First-principles data

crystal; space group; case; functional; E_form [eV]
monoclinic AlSc4N5; #12; neutral N vacancy (VN) (next to 2 Al and 4 Sc), 30-atom supercell, elemental reference states; PET-OMat-S+D3(BJ) (machine-learned potential); 3.78